Computed values

| Crystal | Space group | Method | Result |
|---|---|---|---|
| rhombohedral P2TeSe6 | No. 146 | r2SCAN+rVV10 | mean phonon frequency ⟨ω⟩ for P atoms 366 cm⁻¹; mean phonon frequency ⟨ω⟩ for Te atoms 109 cm⁻¹; mean phonon frequency ⟨ω⟩ for Se atoms 124 cm⁻¹ |
| tetragonal ZnCoON | No. 129 | r2SCAN | phonon cut-off frequency ν_max 722 cm⁻¹; average phonon frequency ⟨ω⟩ 331 cm⁻¹; Debye temp. (from avg. phonon frequency) 635 K; width of the largest phonon bandgap 32 cm⁻¹; vibrational energy at 0 K 61.6 meV per atom; constant-volume specific heat capacity at 298 K 0.511 J/g·K |